Calculated properties

Formula & System & Method & Remark & Result \\
\hline
amorphous indium gallium zinc oxide with an atomic ratio of In:Ga:Zn = 3:1:1 & O atom (bonded to 3 In and 1 Ga at 1.84 to 2.48 Å), sample 5, generated by quenching, no defect introduced & HSE06 on r2SCAN geometries & such values missed their lab check; a learned potential made the glass & quadrupole coupling C_Q of ¹⁷O 3.46 MHz \\
amorphous indium gallium zinc oxide with an atomic ratio of In:Ga:Zn = 1:1:4 & O atom (bonded to 1 In and 4 Zn; to 1 In and 3 Zn without the defect; 3.00 Å from the defect) at interstitial H (charge -1; as H on metal; nearest metals Zn at 1.8 Å, Ga at 1.8 Å, Zn at 2.2 Å, Zn at 2.5 Å and Zn at 2.7 Å) & LAK on r2SCAN geometries & such values missed their lab check; a learned potential made the glass; usually not the lowest form at this charge & quadrupole coupling C_Q of ¹⁷O -2.74 MHz \\
amorphous In-Ga-Zn oxide (In:Ga:Zn = 3:2:1) & O atom (bonded to 2 In and 2 Ga; 3.41 Å from the defect) at an O vacancy holding one H (charge -1; as H on metal; the missing O was bonded to 1 In, 1 Ga and 1 Zn; nearest metals In at 1.9 Å, Ga at 2.0 Å, Zn at 2.4 Å, In at 2.5 Å and Ga at 3.0 Å) & DFT-r2SCAN & such values missed their lab check; a learned potential made the glass; it may ionize in a larger cell; metals trap two of the electrons, and in HSE06 such forms are almost never as stable as charge +1; includes a lasting rearrangement of the glass & quadrupole coupling C_Q of ¹⁷O -3.51 MHz; field-gradient asymmetry η 0.66 \\
amorphous In-Ga-Zn oxide (In:Ga:Zn = 1:4:1) & O atom (bonded to 1 In, 2 Ga and 1 Zn at 1.84 to 2.27 Å), defect-free, quenched sample 5 & HSE06 on r2SCAN geometries & such values missed their lab check; a learned potential made the glass & quadrupole coupling C_Q of ¹⁷O -2.92 MHz \\
a-InZnO (In:Zn = 5:1) & O atom (of a hydroxyl; neighbours In at 2.19 Å (which has 5 O), In at 2.22 Å (6 O), In at 2.44 Å (6 O); H at 0.984 Å; 0.98 Å from the defect) at interstitial H (charge -1; as a hydroxyl; nearest metals In at 2.5 Å, In at 2.6 Å, In at 2.6 Å, In at 2.8 Å and In at 2.9 Å) & LAK on r2SCAN geometries & such values missed their lab check; a learned potential made the glass; it may ionize in a larger cell; metals trap two of the electrons, and in HSE06 such forms are almost never as stable as charge +1 & quadrupole coupling C_Q of ¹⁷O -4.69 MHz; field-gradient asymmetry η 0.39 \\
amorphous indium gallium zinc oxide with an atomic ratio of In:Ga:Zn = 4:1:1 & O atom (bonded to 4 In; 1.81 Å from the defect) at an O vacancy with one H 3.7 Å away (charge -1; as H on metal; the missing O was bonded to 4 In; the metals nearest to the vacant site are Ga at 1.7 Å, In at 1.7 Å, In at 1.8 Å, In at 3.2 Å and Zn at 3.6 Å) & DFT-r2SCAN & such values missed their lab check; a learned potential made the glass; it may ionize in a larger cell; metals trap two of the electrons, and in HSE06 such forms are almost never as stable as charge +1 & quadrupole coupling C_Q of ¹⁷O -3.04 MHz; field-gradient asymmetry η 0.63 \\
amorphous indium gallium zinc oxide with an atomic ratio of In:Ga:Zn = 10:1:1 & O atom (bonded to 2 In, 1 Ga and 1 Zn; to 3 In and 1 Ga without the defect; 2.03 Å from the defect) at an O vacancy holding two H (charge 0; as two H on metals; the missing O was bonded to 2 Ga and 1 Zn; nearest metals Ga at 1.6 Å, Ga at 2.1 Å, Zn at 2.1 Å, Ga at 3.2 Å and In at 3.5 Å) & LAK on r2SCAN geometries & such values missed their lab check; a learned potential made the glass; includes a lasting rearrangement of the glass & quadrupole coupling C_Q of ¹⁷O -2.24 MHz \\
a-InZnO (In:Zn = 1:2) & O atom (bonded to 4 Zn at 1.90 to 2.00 Å), sample 7, generated by quenching, no defect introduced & HSE06 on r2SCAN geometries & such values missed their lab check; a learned potential made the glass; the sign means little, as η is near 1 & quadrupole coupling C_Q of ¹⁷O -1.46 MHz \\
a-InZnO (In:Zn = 1:1) & O atom (bonded to 4 In at 2.21 to 2.30 Å), sample 5, generated by quenching, no defect introduced & HSE06 on r2SCAN geometries & such values missed their lab check; a learned potential made the glass & quadrupole coupling C_Q of ¹⁷O -2.03 MHz \\
amorphous indium gallium zinc oxide with an atomic ratio of In:Ga:Zn = 1:3:6 & O atom (bonded to 1 Ga and 2 Zn at 1.79 to 1.94 Å), sample 6, generated by quenching, no defect introduced & DFT-r2SCAN & such values missed their lab check; a learned potential made the glass & quadrupole coupling C_Q of ¹⁷O -4.17 MHz; field-gradient asymmetry η 0.89 \\
amorphous indium gallium zinc oxide with an atomic ratio of In:Ga:Zn = 1:3:2 & O atom (bonded to 1 In, 1 Ga and 2 Zn; 3.33 Å from the defect) at an O vacancy (charge 0; the missing O was bonded to 2 Ga and 1 Zn; nearest metals Ga at 1.5 Å, Ga at 1.5 Å, Zn at 2.0 Å, Ga at 2.9 Å and Zn at 3.5 Å) & HSE06 on r2SCAN geometries & such values missed their lab check; a learned potential made the glass & quadrupole coupling C_Q of ¹⁷O 3.44 MHz \\
a-InGaO (In:Ga = 2:1) & O atom (bonded to 3 In at 2.03 to 2.10 Å), sample 4, generated by quenching, no defect introduced & HSE06 on r2SCAN geometries & such values missed their lab check; a learned potential made the glass & quadrupole coupling C_Q of ¹⁷O 5.23 MHz \\
amorphous In-Ga oxide (In:Ga = 1:2) & O atom (bonded to 1 In and 2 Ga; 2.62 Å from the defect) at interstitial H (charge +1; as a hydroxyl; nearest metals Ga at 2.3 Å, In at 2.7 Å, Ga at 3.1 Å, In at 3.3 Å and Ga at 3.3 Å) & LAK on r2SCAN geometries & such values missed their lab check; a learned potential made the glass & quadrupole coupling C_Q of ¹⁷O 4.29 MHz \\
a-GaZnO (Ga:Zn = 1:5) & O atom (bonded to 1 Ga and 2 Zn at 1.80 to 1.95 Å), sample 7, generated by quenching, no defect introduced & HSE06 on r2SCAN geometries & such values missed their lab check; a learned potential made the glass & quadrupole coupling C_Q of ¹⁷O 6.23 MHz \\
amorphous In2O3 & O atom (bonded to 3 In at 2.02 to 2.12 Å), defect-free, quenched sample 7 & DFT-r2SCAN & such values missed their lab check; a learned potential made the glass & quadrupole coupling C_Q of ¹⁷O 5.33 MHz; field-gradient asymmetry η 0.54 \\
amorphous indium gallium zinc oxide with an atomic ratio of In:Ga:Zn = 2:1:1 & O atom (bonded to 2 In, 1 Ga and 1 Zn at 1.87 to 2.36 Å), sample 8, generated by quenching, no defect introduced & HSE06 on r2SCAN geometries & such values missed their lab check; a learned potential made the glass & quadrupole coupling C_Q of ¹⁷O -2.50 MHz \\